compound	space group	case	functional	remark	EA [eV]
scheelite gadolinium niobate(101) slab	-	14.2 Å film	r2SCAN meta-GGA	-	1.5
CoPTe	P21/c	(010) surface, 5.8 Å film	r2SCAN+rVV10	-	4.8
AcGaF6(11-20) slab	R-3m	7.1 Å film	HISS	-	2.1
BaMgS2	-	(001)-oriented film, about 9 Å thick (on the ordered crystal's own axes), with Ca for the outermost Ba	DFT (PBEsol)	-	2.9
YAgSe2(001) slab	P212121	13.6 Å film	DFT (PBEsol)	-	4.8
BiIn2Sb3Te9	Cm	freestanding sheet, 2 layers	rVV10	-	5.1
CuAsSe2(100) slab	Pna21	3.8 Å film	r2SCAN meta-GGA	-	4.5
half-Heusler TaCoSn(110) slab	F-43m	8.3 Å film	r2SCAN meta-GGA	-	4.4
ZnHfN2	P3m1	(11-20) surface, 9.7 Å film	HSE12	-	1.6
Ag3BrI2(010) slab	Imm2	6.7 Å film	r2SCAN meta-GGA	-	3.6
LiAuH2	R-3m	(11-20) surface, 11.0 Å film	DFT-LDA	-	4.3
vacancy-ordered double perovskite rubidium hafnium chloride(111) slab	-	5.8 Å film	DFT (PBEsol)	-	2.7
Tl2HgBr4(001) slab	C2/m	7.4 Å film	r2SCAN meta-GGA	-	3.2
Sn3Se4(110) slab	C2/m	11.5 Å film	r2SCAN+D3(BJ)-ATM	-	4.9
Ag3Te(0001) slab	P63/mmc	4.7 Å film	HSE06 hybrid DFT	-	3.8
RbBeF3	P212121	(001) surface, 18.8 Å film	r2SCAN+D3(BJ)	-	0.3
RbInP	C2/m	(010) surface, 4.2 Å film	optB88-vdW	-	1.8
silica (SiO2)	-	(10-11)-oriented film, about 14 Å thick	DFT (PBEsol)	-	4.7
ScSiSe3	-	Ge substituting for Si in a sheet, 1 in 8	HISS	-	4.5
ZrS2I2	C2/m	sheet, 2 layers	HSE06+D3	-	4.3
AsSeCl	P21/m	sheet, 2 layers	HSEsol	-	4.8
Ba2CdAsBi	Cmc21	(100) surface, 9.4 Å film	SCAN	-	2.9
Mn2HfWO8(010) slab	Cmmm	7.0 Å film	DFT (PBEsol)	not the ground state	5.4
K2TlBr3(010) slab	Immm	6.5 Å film	HSE06 hybrid DFT	-	1.3